| compound | space group | theory | result |
|---|---|---|---|
| SrAg2AuIn | Imm2 | r2SCAN | unscreened free-electron (Drude) plasma energy 5.39 eV; lowest principal unscreened plasma frequency 4.76 eV; lowest plasmon excitation energy 7.31 eV; negative of the ratio of the real to the imaginary part of the permittivity at 633 nm 1.5; total solar absorptance of an opaque surface 26 %; VLT (10 nm film) 38 % |
| copper hydrogen selenite | P21/c | r2SCAN+U | theoretical bandgap 2.6 eV |